Pd3Au (space group I4/mmm), at 4 GPa; r²SCAN+SOC; V/N: 15.2 Å^3/atom
InGaAl3N5 (space group No. 160), (0001)-plane biaxial strain: +1.5%; r2SCAN; minimum optical phonon frequency ω_min at the Γ point (imaginary modes negative): 79.21 cm^-1; lattice thermal conductivity at room temperature, averaged over x, y and z: 72.13 W/m-K; κL perpendicular to c at room temperature: 94.29 W/m-K; mean phonon thermal conductivity κph at room temperature, excluding phonon-isotope scattering: 73.91 W/m-K
Ag2NiSi (space group No. 194); HISS; N(E) within ~0.2 eV of EF: 0.280 states/eV per atom
MnFe2Pt3 (space group No. 123); PET-OMat-S (machine-learned potential) (remark: not the ground state); minimum optical phonon frequency ω_min at the Γ point (imaginary modes negative): 72.86 cm^-1
IrAl2 (space group No. 225); rMGGAC; calculated bandgap energy: 0.00 eV
Sc4TiVNi6 (space group No. 12); r²SCAN+rVV10; V/N: 14.6 Å^3/atom
ZrPdSi (space group No. 189); r²SCAN+rVV10; V/N: 16.3 Å^3/atom
LiSrCuF6 (space group No. 149); LDA (remark: doubtful); mh* (harmonic average over directions): 5.162 m_e